Calculated properties

| crystal | system | functional | remark | result |
|---|---|---|---|---|
| wurtzite AlN with Lu on 16.7% of the cation sites | (0001) film at +2% biaxial strain, one quasi-random Al40Lu8N48 cell | r2SCAN+rVV10 | - | volume per cation site 22.98 Å³; c/a ratio 1.516; mean internal parameter u 0.3946; mean in-plane stress (positive if tensile) 6.9 GPa |
| wurtzite ZnO | (0001) film at -1% biaxial strain, lowest unconstrained path found for polarization reversal in 48 formula units | r2SCAN+rVV10 | - | volume per cation site (at the transition state) 23.62 Å³; c/a ratio (at the transition state) 1.675; computed band gap (at the transition state) 1.2 eV |
| wurtzite Al0.75Sc0.25N with Hf on 8.33% of the cation sites and C on 8.33% of the anion sites | stress-free, one quasi-random Al32Sc12Hf4C4N44 cell, uniform polarization reversal through the layered hexagonal structure | r2SCAN+rVV10 | - | volume per cation site (at the transition state) 22.21 Å³; c/a ratio (at the transition state) 1.263; computed band gap (at the transition state) 1.5 eV |
| polar orthorhombic HfO2 (space group 29) with cation-site Sr at 3.12% and compensating O vacancies on 1.56% of the O sublattice | (111) film, in-plane biaxial strain +1%, a single quasi-random Hf31SrO63 configuration | r2SCAN+rVV10 | - | volume per cation site 33.75 Å³; mean polar displacement of the anions from their fluorite sites 0.273 Å; mean in-plane stress (positive if tensile) 3.6 GPa |
| boron-doped wurtzite GaN (16.7% of cation sites) | (0001) film, in-plane biaxial strain -3%, a single quasi-random Ga40B8N48 configuration | r2SCAN+rVV10 | - | volume per cation site 19.65 Å³; c/a ratio 1.718; mean internal parameter u 0.3719; mean in-plane stress (positive if tensile) -16.7 GPa |
| polar orthorhombic (Pca21) Hf0.5Zr0.5O2 with Ga on 3.12% of the cation sites and Ta on 3.12% of the cation sites | stress-free, one quasi-random Hf15Zr15GaTaO64 cell | r2SCAN+rVV10 | - | volume per cation site 33.34 Å³; mean polar displacement of the anions from their fluorite sites 0.276 Å |
| polar orthorhombic (Pca21) Hf0.5Zr0.5O2 with Ni on 9.38% of the cation sites and compensating vacancies on 4.69% of the O sites | stress-free, one quasi-random Zr15Hf14Ni3O61 cell, uniform polarization reversal with oxygen crossing the cation planes, through Pbcm | r2SCAN+rVV10 | - | volume per cation site (at the transition state) 32.49 Å³; computed band gap (at the transition state) 1.8 eV |
| HfO2 (Pca2₁) doped with Si at 6.25% of the cation sublattice | ε = +1% (biaxial), (001) film, Hf30Si2O64 SQS supercell, uniform P reversal along the tetragonal-mediated path | r2SCAN+rVV10 | the polar phase is strongly distorted; the tetragonal structure is distorted | volume per cation site (at the transition state) 33.54 Å³; computed band gap (at the transition state) 4.9 eV |
| polar orthorhombic (Pca21) Hf0.5Zr0.5O2 with Fe on 6.25% of the cation sites and compensating vacancies on 1.56% of the O sites | stress-free, one quasi-random Hf15Zr15Fe2O63 cell, uniform polarization reversal with the polar and spacer layers swapping roles | r2SCAN+rVV10 | another path to the same state is lower | volume per cation site (at the transition state) 35.55 Å³; computed band gap (at the transition state) 2.0 eV |
| ZrO2 (Pca2₁) doped with Ti at 6.25% of the cation sublattice | in-plane lattice fixed to the polar phase's (001) plane at 0% biaxial strain, most stable orientation of this phase, one Zr30Ti2O64 special quasirandom structure | r2SCAN+rVV10 | - | volume per cation site 33.62 Å³; mean in-plane stress (positive if tensile) -0.1 GPa |
| gallium-doped wurtzite Al0.75Sc0.25N (16.7% of cation sites) | (0001) film, in-plane biaxial strain -2%, a single quasi-random Al28Sc12Ga8N48 configuration | r2SCAN+rVV10 | - | volume per cation site 22.30 Å³; c/a ratio 1.627; mean internal parameter u 0.3800; mean in-plane stress (positive if tensile) -7.5 GPa |
| polar orthorhombic (Pca21) HfO2 with uncompensated vacancies on 4.69% of the O sites | stress-free, Hf32O61 cell | r2SCAN+rVV10 | - | volume per cation site 32.87 Å³; mean polar displacement of the anions from their fluorite sites 0.310 Å |
| Si-doped tetragonal HfO2 (P42/nmc) with 9.38% of the cation sites substituted | zero stress, one Hf29Si3O64 special quasirandom structure (SQS) | r2SCAN+rVV10 | the tetragonal cell is distorted, and is tetragonal only on average | volume per cation site 32.78 Å³ |
| polar orthorhombic ZrO2 (space group 29) with cation-site Ni at 3.12% and compensating O vacancies on 1.56% of the O sublattice | zero stress, one Zr31NiO63 SQS supercell, best unconstrained minimum-energy path found for switching 32 f.u. | r2SCAN+rVV10 | - | volume per cation site (at the transition state) 33.88 Å³; computed band gap (at the transition state) 2.4 eV |
| wurtzite GaN co-doped with Mg (12.5% of cation sites) and Si (12.5% of cation sites) | zero stress, one Ga36Mg6Si6N48 SQS supercell, best unconstrained minimum-energy path found for switching 48 f.u. | r2SCAN+rVV10 | - | volume per cation site (at the transition state) 22.87 Å³; c/a ratio (at the transition state) 1.637; computed band gap (at the transition state) 2.1 eV |
| polar orthorhombic HfO2 (space group 29) with cation-site Ga at 18.8% and compensating O vacancies on 4.69% of the O sublattice | zero stress, one Hf26Ga6O61 SQS supercell, coherent switching, oxygen moving across the cation planes, Pbcm pathway | r2SCAN+rVV10 | - | volume per cation site (at the transition state) 31.61 Å³; computed band gap (at the transition state) 3.8 eV |
| wurtzite Al0.75Sc0.25N with La on 8.33% of the cation sites | (0001) film at -3% biaxial strain, one quasi-random Al32Sc12La4N48 cell, lowest unconstrained path found for polarization reversal in 48 formula units | r2SCAN+rVV10 | - | volume per cation site (at the transition state) 23.84 Å³; c/a ratio (at the transition state) 1.691; computed band gap (at the transition state) 2.9 eV |
| antipolar orthorhombic (Pbca) Hf0.5Zr0.5O2 with La on 3.12% of the cation sites, Ga on 3.12% of the cation sites and compensating vacancies on 1.56% of the O sites | stress-free, one quasi-random Hf15Zr15LaGaO63 cell | r2SCAN+rVV10 | - | volume per cation site 33.35 Å³ |
| polar orthorhombic (Pca21) ZrO2 | (011) film, biaxial in-plane strain of +3% | r2SCAN+rVV10 | - | volume per cation site 35.18 Å³; mean polar displacement of the anions from their fluorite sites 0.248 Å; mean in-plane stress (positive if tensile) 9.0 GPa |
| polar orthorhombic Hf0.5Zr0.5O2 (space group Pca2_1) with 12.5% of the cations replaced by Ga and 12.5% by Nb | zero stress, one Hf12Zr12Ga4Nb4O64 special quasirandom structure (SQS) | r2SCAN+rVV10 | - | volume per cation site 33.00 Å³; mean polar displacement of the anions from their fluorite sites 0.231 Å |
| Be-substituted Pbca ZrO2 (antipolar orthorhombic), Be/(all cations) = 3.12%, compensating O vacancy site fraction = 1.56% | zero stress, one Zr31BeO63 special quasirandom structure (SQS) | r2SCAN+rVV10 | - | volume per cation site 33.67 Å³ |
| polar orthorhombic (Pca21) Hf0.5Zr0.5O2 with Gd on 6.25% of the cation sites and compensating vacancies on 1.56% of the O sites | stress-free, one quasi-random Hf15Zr15Gd2O63 cell, uniform polarization reversal through the tetragonal structure | r2SCAN+rVV10 | the tetragonal structure is distorted; 4f levels left out | volume per cation site (at the transition state) 33.95 Å³; computed band gap (at the transition state) 4.2 eV |
| layered hexagonal GaN doped with 33.3 cat% La, held flat | pinned to the wurtzite polymorph's (0001) surface mesh, biaxial in-plane strain of +1%, cation disorder from a single Ga32La16N48 SQS | r2SCAN+rVV10 | - | volume per cation site 30.32 Å³; c/a ratio 1.682; mean in-plane stress (positive if tensile) -0.8 GPa |
| polar orthorhombic ZrO2 (space group Pca2_1) with 3.12% of the cations replaced by Y and 3.12% by Nb | zero stress, one Zr30YNbO64 special quasirandom structure (SQS) | r2SCAN+rVV10 | - | volume per cation site 33.98 Å³; mean polar displacement of the anions from their fluorite sites 0.287 Å |
| Ti-doped antipolar orthorhombic Pbca Hf0.5Zr0.5O2 with 6.25% of the cation sites occupied by Ti | in-plane lattice fixed to the polar phase's (001) plane at +3% biaxial strain, most stable orientation of this phase, one Hf15Zr15Ti2O64 special quasirandom structure | r2SCAN+rVV10 | - | volume per cation site 34.00 Å³; mean in-plane stress (positive if tensile) 11.4 GPa |
| wurtzite Al0.67Sc0.33N with Mg on 4.17% of the cation sites and O on 4.17% of the anion sites | stress-free, one quasi-random Al30Sc16Mg2N46O2 cell, lowest unconstrained path found for polarization reversal in 48 formula units | r2SCAN+rVV10 | - | volume per cation site (at the transition state) 22.06 Å³; c/a ratio (at the transition state) 1.277; computed band gap (at the transition state) 2.0 eV |
| orthorhombic Pca2_1 ZrO2 doped with Ge on 3.12% of the cation sites, with uncompensated vacancies on 1.56% of the O sites | zero stress, one Zr31GeO63 SQS supercell, coherent switching, oxygen moving across the cation planes, Pbcm pathway | r2SCAN+rVV10 | - | volume per cation site (at the transition state) 33.17 Å³; computed band gap (at the transition state) 3.0 eV |
| polar orthorhombic Hf0.5Zr0.5O2 (space group 29) with cation-site Ca at 3.12% and compensating O vacancies on 1.56% of the O sublattice | (001) epitaxial film, +3% biaxial strain, alloy modeled by one Zr16Hf15CaO63 SQS, polarization reversal of 32 formula units along the lowest path found without constraints | r2SCAN+rVV10 | - | volume per cation site (at the transition state) 35.23 Å³; computed band gap (at the transition state) 3.9 eV |
| Si-doped antipolar orthorhombic Pbca Hf0.5Zr0.5O2 with 6.25% of the cation sites occupied by Si | in-plane lattice fixed to the polar phase's (001) plane at -1% biaxial strain, most stable orientation of this phase, one Hf15Zr15Si2O64 special quasirandom structure | r2SCAN+rVV10 | - | volume per cation site 32.94 Å³; mean in-plane stress (positive if tensile) 1.1 GPa |
| nitrogen-deficient layered hexagonal GaN (no buckling allowed) with Mg at a cation fraction of 12.5% compensated by vacancies at 4.17% of the nitrogen positions | zero stress, one Ga42Mg6N46 special quasirandom structure (SQS) | r2SCAN+rVV10 | - | volume per cation site 22.33 Å³; c/a ratio 1.367 |
| Sc-doped zinc-blende AlN (58.3% of cations replaced) | zero stress, one Sc28Al20N48 special quasirandom structure (SQS) | r2SCAN+rVV10 | - | volume per cation site 25.22 Å³ |
| La,Ce-codoped polar orthorhombic (Pca2_1) ZrO2 with La on 6.25% and Ce on 3.12% of the cation sites and compensating vacancies on 1.56% of the O sites | zero stress, one Zr29La2CeO63 special quasirandom structure (SQS) | r2SCAN+rVV10 | - | volume per cation site 34.81 Å³; mean polar displacement of the anions from their fluorite sites 0.261 Å |